Compound	Symmetry	Case	Functional	Remark	Fermi contact hyperfine coupling a_iso of ¹⁷O [MHz]	Axial component of the ¹⁷O hyperfine tensor, (A∥ − A_iso)/2 [MHz]	¹⁷O quadrupolar coupling constant CQ [MHz]	Spin-up minus spin-down electron count in the atom's Voronoi cell [electrons]
α-quartz SiO2	P3221, trigonal	lithium in an interstitial position (Li_i), charge 0, spin 1/2, about C1 symmetry, nucleus: O with 2 Si at 1.60 to 1.61 Å, 3.46 Å from the atom with the most spin	DD-PBE0 on HSE06 geometries	this charge is never the stable one; its structure isn't quite that of the measured centre	-17.6	-1.44	-5.61	0.036
α-Al2O3	-	iron in an interstitial position (Fe_i), charge +3, spin 1/2, about Ci symmetry, nucleus: O with 1 Fe at 1.88 Å and 4 Al at 1.91 to 2.15 Å, 1.88 Å from the atom with the most spin, mean of 2 alike	DD-PBE0 on HSE06 geometries	-	1.03	-3.49	-3.00	0.000
HfO2	Pca21	vacancy of O, charge -1, spin 1/2, on the O site with 4 Hf at a mean 2.18 Å, about C1 symmetry, nucleus: O with 3 Hf at 2.01 to 2.18 Å, 2.18 Å from the atom with the most spin	DD-PBE0 on HSE06 geometries	the electron may be partly the host's own	-13.8	-3.85	1.91	0.056